When Ba2O9SrTi3 (P-3m1) is calculated with TPSS (remark: doubtful: it includes the strain energy of another functional's geometry), the formation enthalpy is -3.16 eV/atom.
When Pt2SiGe (Pmc21) is calculated with WC (remark: doubtful: it includes the strain energy of another functional's geometry), the formation enthalpy is -0.60 eV/atom.
We ran MACE-MPA-0 (machine-learned potential) on Pb4Se5Sn (I4/mmm) and found that its formation enthalpy is -0.55 eV/atom.
We ran SevenNet-0 (machine-learned potential) on AgNaO3Ti (C2/c) and found that its formation enthalpy is -1.95 eV/atom.
When ordered Si0.5Ge0.1Sn0.4 (R3m) is calculated with DFT (PBEsol), the formation enthalpy is 0.12 eV/atom.
We ran DFT-LDA on Pb3S3SeSn (Pm-3m) and found that its formation enthalpy is -0.53 eV/atom.
When HfO8Si2Sn (I-4m2) is calculated with MACE-MPA-0+D3(BJ) (machine-learned potential), the formation enthalpy is -2.88 eV/atom.
When O16Pb3Sn9 (C222) is calculated with optB86b-vdW (remark: doubtful: it includes the strain energy of another functional's geometry), the formation enthalpy is -1.39 eV/atom.
When a two-dimensional structure of Sb2SeTe2 (R3m) (1 ML) is calculated with PET-MAD-S 1.6 (machine-learned potential) (remark: doubtful: it includes the strain energy of another functional's geometry), the formation enthalpy is -0.15 eV/atom.
When Al2CoCu (Cmme) is calculated with DFT-LDA (remark: doubtful: it includes the strain energy of another functional's geometry), the formation enthalpy is -0.44 eV/atom.
We ran DFT (r2SCAN) on AlB2N4Sc (Pm) and found that its formation enthalpy is -1.13 eV/atom.
We ran DFT (PBE) on Cd6S5Se (Cm) (remark: doubtful: it includes the strain energy of another functional's geometry) and found that its formation enthalpy is -0.64 eV/atom.
When As3Bi2Br3Sb2 (Cm) is calculated with DFT-LDA (remark: doubtful: it includes the strain energy of another functional's geometry), the formation enthalpy is -0.28 eV/atom.
We ran DFT (PBE) on Cu3Al (Pmmn) and found that its formation enthalpy is -0.19 eV/atom. In experiments on Cu3Al (phase not stated), the formation enthalpy is -16.8 kcal/mol (298 K).
We ran DFT (PBE) on BaSrNb6O12 (R3m) (remark: doubtful: it includes the strain energy of another functional's geometry) and found that its formation enthalpy is -2.13 eV/atom.
We ran DFT (r2SCAN) on B2CoFe3 (Fmm2) (remark: doubtful: it includes the strain energy of another functional's geometry) and found that its formation enthalpy is -0.18 eV/atom.
We ran rVV10 on TaVSn2S6TeSe (P3m1) and found that its formation enthalpy is -0.61 eV/atom.
When a two-dimensional structure of Hf2S5SeTa (Cm) (1 ML) is calculated with DFT (PBE) (remark: doubtful: it includes the strain energy of another functional's geometry), the formation enthalpy is -1.36 eV/atom.
We ran MACE-MPA-0 (machine-learned potential) on Ag2In (R-3m) and found that its formation enthalpy is 0.02 eV/atom.
When InO3Sc (P-3m1) is calculated with DFT (PBE), the formation enthalpy is -2.39 eV/atom.
We ran DFT-LDA on Ge2Si2TaW (Cm) (remark: doubtful: it includes the strain energy of another functional's geometry) and found that its formation enthalpy is -0.29 eV/atom.
When ordered AlP0.75As0.25 (R3m) is calculated with PBE+D3 (remark: doubtful: it includes the strain energy of another functional's geometry), the formation enthalpy is -0.62 eV/atom.
We ran DFT-LDA on Fe2Ni3 (C2/m) (remark: doubtful: it includes the strain energy of another functional's geometry) and found that its formation enthalpy is -0.01 eV/atom.
We ran DFT (PBEsol) on ordered Al0.75Ga0.25P (P-43m) and found that its formation enthalpy is -0.53 eV/atom.